DFT results

BiAl0.75Sc0.25O3/LaAlO3 on LaAlO3(001)
functional: a dielectric-dependent hybrid+SOC
valence band offset Ev(BiAl0.75Sc0.25O3) − Ev(LaAlO3): 1.07 eV
computed Eg(BiAl0.75Sc0.25O3): 3.27 eV
computed Eg(LaAlO3): 5.68 eV

PtSi in contact with ZnS(110)
functional: r2SCAN with HSE06 band edges
remark: this method failed a lab check: a barrier's change between two contacts on one III–V crystal; this method failed a lab check: a barrier's change between two nitrides or other such compounds on Si or Ge
electron barrier height: 1.71 eV
hole barrier height: 1.64 eV

interface of InAs0.4375P0.5625 with In0.75Al0.25P grown on InP(001)
functional: HSE06+SOC
conduction band offset Ec(In0.75Al0.25P) − Ec(InAs0.4375P0.5625): 0.533 eV
valence band offset Ev(InAs0.4375P0.5625) − Ev(In0.75Al0.25P): 0.330 eV
computed Eg(InAs0.4375P0.5625): 0.896 eV
computed Eg(In0.75Al0.25P): 1.76 eV

orthorhombic SrZrO3(001) deposited on KNbO3(010), lattice match 3
functional: r2SCAN+rVV10 with HSE06 band edges
valence band offset Ev(SrZrO3) − Ev(KNbO3): -0.00206 eV
conduction band offset Ec(SrZrO3) − Ec(KNbO3): 2.01 eV

hexagonal NaSi2N3 [P61]
functional: DFT-r2SCAN
crystallographic density Dx: 3.24 g cm⁻³
energy above the convex hull of competing phases: 128 meV/atom
E_coh: 5.22 eV atom⁻¹

P-3m1 HfS2(0001) on P-3m1 Hf2N2S(0001)
functional: r2SCAN+rVV10
work of separation: 0.557 J/m2
shortest interatomic distance across the interface: 2.97 angstrom
interface dipole potential step ΔV: -0.456 eV

V(100)/Fe3Al(100) stack, lattice match 2
functional: r2SCAN+rVV10
shortest interatomic distance across the interface: 2.45 angstrom

trigonal SrNiTeO6 [P312]
functional: r2SCAN+rVV10
modulus of rigidity: 56 GPa
Young's modulus E: 144 GPa

YPt2(111)/BeS(110) stack, lattice match 2
functional: r2SCAN+rVV10
remark: this method failed a lab check: work of separation
work of separation: 1.65 J/m2

Fm-3m Pt(100) on F-43m GaSb(110), fit 2
functional: r2SCAN+rVV10
shortest interatomic distance across the interface: 2.40 angstrom
interface dipole potential step ΔV: 1.45 eV

LiPb(10-11)/LiF(100) stack
functional: r2SCAN+rVV10
shortest interatomic distance across the interface: 3.28 angstrom
interface dipole potential step ΔV: 0.371 eV

MoSe2(0001)/BaTiSi3O9(0001) stack
functional: r2SCAN+rVV10
work of separation: 0.334 J/m2
shortest interatomic distance across the interface: 3.11 angstrom
interface dipole potential step ΔV: -0.332 eV